First-principles data

monoclinic lithium metazirconate; r²SCAN; highest polar longitudinal frequency 809 cm-1
NiBi2YO6 (space group R3); r2SCAN+U and HSE06; highest polar longitudinal frequency 565 cm-1
PdCa6O8 (space group Fm-3m); r²SCAN; highest polar longitudinal frequency 576 cm-1
thallium(I) dihydrogen phosphite (TlH2PO3) (space group Pna2_1); r²SCAN; highest polar longitudinal frequency 2852 cm-1